First-principles data

orthorhombic antimony sulfide, Nb dopant on a Sb site (Nb_Sb), on the 4c site with 5 S neighbours at a mean 2.70 Å by HSE06 hybrid DFT (remark: less sure for a partly filled d or f shell) => ε(2+/1+) − E_v 0.99 eV, E_c − ε(2+/1+) 0.85 eV, ε(1+/0) − E_v 1.27 eV, E_c − ε(1+/0) 0.57 eV, ε(0/2-) − E_v 1.49 eV, E_c − ε(0/2-) 0.34 eV
cyclo[C(CF3)CHC(CF3)OSiO]* → SiOC(CF3)(CHC(CF3)(O))* over the (111)-oriented Ir surface by rev-vdW-DF2 (remark: not checked against measurements) => Δ_rE for separately adsorbed species 0.25 eV
Al-terminated Al3Ti(110) slab with Pd substituted at one Al site 4.0 Å below the surface by rev-vdW-DF2 (remark: this method missed its lab check on pure metals) => substitution energy E_sub (Pd on the Al site, elemental solid reference states) 0.51 eV
the aqueous cleavage of the Ge-Se bond of GeH2(OH)-SeGeH3 (a cluster model of GeSe) by HBr, 3 further explicit waters, etchant at 1 mol/L, its parts already together, direct path with no adduct by ωB97M-V/C-PCM//B3LYP-D4 (remark: this method missed its lab check; the vibrations don't confirm a saddle) => transition-state free energy relative to infinitely separated reactants at 25 °C (Ge–Br bond forms as Ge–Se bond breaks) 77.9 kJ mol⁻¹
gas-phase ion-pair formation e⁻ + Ir(NMe2)2 → Ir(NMe2)⁻ + NMe2⁺ (rearranged) + e⁻ by B2GP-PLYP-D3(BJ)//ωB97X-D3(BJ) (remark: not checked against measurements; spin-contaminated) => thermochemical reaction threshold ΔE(0 K) 8.51 eV
a single W adatom on Rh(111) under 3% of biaxial compression by transition-state theory on RPBE with PBEsol's prefactor (remark: not checked against measurements) => per-path rate constant for hopping in the lowest-barrier direction at 25 °C 5.6e+06 s⁻¹, per-path rate constant for hopping in the lowest-barrier direction at 100 °C 7.9e+07 s⁻¹, per-path rate constant for hopping in the lowest-barrier direction at 250 °C 1.6e+09 s⁻¹, per-path rate constant for hopping in the lowest-barrier direction at 400 °C 8.7e+09 s⁻¹
5-coordinated surface site of GaF3 (01-12), reaction Ga(C2H5)3* → Ga vacancy + Ga(C2H5)3(g) at a top Ga atom (originally bonded to 5 F), 2.01 nm² cell by r²SCAN+rVV10 (remark: not checked against measurements; a state may be metastable) => E_des(etch product) 2.27 eV
ruthenium metal in #194, pair of substitutional tungsten (replacing ruthenium) and interstitial oxygen atoms, 96-site supercell, 1.92 Å apart, sharing no host neighbours, O beside 3 Ru by RPBE on rescaled r²SCAN geometries (remark: not checked against measurements; the interaction reaches far, so further shells and periodic images may matter) => pair binding energy (positive when binding is favorable) 0.357 eV
4H-silicon carbide in #186, complex of an Al dopant on a Si site and interstitial F (Al_Si–F_i), in its lowest form at each charge by HSE06 hybrid DFT (remark: the pair may not be bound; its two charges lie on unlike sites or axes; not checked against measurements) => ε(0/2-) − E_v 1.65 eV, dε(0/-2)/dP, referenced to the VBM 0 meV/GPa, rate of change with pressure of E_C − E_T for the (0/-2) level 3 meV/GPa
RuAl in Pm-3m, In migration by the vacancy mechanism, on Al's site, paired with a vacancy of Al by PBEsol on r²SCAN geometries (remark: the same calculation in r2SCAN missed its lab check; a structure wasn't relaxed in its final electronic state; an upper bound; the vacancy wasn't relaxed in its final electronic state) => extrinsic diffusion activation energy (fixed vacancy concentration) 3.03 eV
P42/nmc-phase Hf0.75Zr0.25O2 whose cation sites are 12.5% Gd and whose O sites are 3.12% vacant, the vacancies compensating the dopant, stress-free, one quasi-random Hf21Zr7Gd4O62 cell by r²SCAN+rVV10 (remark: nearer to cubic than to tetragonal) => Gd effective coordination number 7.8, average length of bonds to Gd 2.351 Å, Hf effective coordination number 6.7, average length of bonds to Hf 2.142 Å, Zr effective coordination number 7.1, average length of bonds to Zr 2.160 Å
zinc-blende indium(III) arsenide in #216, La dopant on an In site (La_In), neutral by PBEsol (partly with r²SCAN force constants) + T-matrix (remark: not checked against measurements; from a small supercell, whose images affect the defect strongly; the host's gap nearly or wholly closes in this functional) => lowest resonant phonon-scattering frequency, sharp or broad, from the scattering phase shifts 0.85 THz
rutile TiO2 in P42/mnm, vacancy of Ti, net spin 0 μB at charge -2 and 1 μB at charge -3, in a metastable form at charge -3 by HSE06 hybrid DFT (remark: one charge is never the lowest (negative U); an unsure charge correction; depends on the cell's size; the host also self-traps holes; such values missed their lab check) => PL FWHM (0 K, hole capture, initial charge -3) 0.57 eV
amorphous In-Ga-Zn oxide (In:Ga:Zn = 3:2:1), In atom (bonded to 5 O at 2.07 to 2.30 Å) (the 2nd highest in coupling of 3 such), defect-free, quenched sample 3 by r²SCAN with semicore states (remark: such values missed their lab check, which had only other elements; a learned potential made the glass) => ¹¹⁵In quadrupole coupling C_Q (eQV_zz/h) -174 MHz
titanium silicocarbide in #194, vacancy-mediated Rh diffusion, on Si's site, paired with a vacancy of Si by PBEsol on r²SCAN geometries (remark: the same calculation in r2SCAN missed its lab check; a lower path may be missing; diffusion in real samples may be far faster) => Q with thermal equilibrium vacancies (relative to bulk Si) 3.25 eV
a-Si2N2O (1.7 NH2 nm⁻², 3.4 OH nm⁻², 3.4 NH nm⁻²), etch step (*NH)2(*O)Si(OH) + HF(g) + NH3(g) → (*NH)2SiF(OH) + *OH + NH3(g) (HF breaking the Si-O back bond, with NH3 as the proton's relay), at the Si that starts bonded to O at 1.62, O at 1.66, N at 1.70 and N at 1.73 Å, whose 1.66 Å bond breaks, 1.18 nm² cell by transition-state theory on r²SCAN+rVV10 (remark: this method missed its lab check on barriers; a higher saddle may lie on the way; a proton is already shared or passed in the adsorbed state; its edge-sharing tetrahedra may be unusually reactive; one patch of a glass that a learned potential made; one site of one small amorphous model; the surface is metastable, as it has a lower form) => log10 of the elementary-step rate constant in s⁻¹ from the adsorbed state at T = 25 °C -11.7, log10 of the elementary-step rate constant in s⁻¹ from the adsorbed state at T = 250 °C -1.3, log10 of the elementary-step rate constant in s⁻¹ from the adsorbed state at T = 600 °C 4.3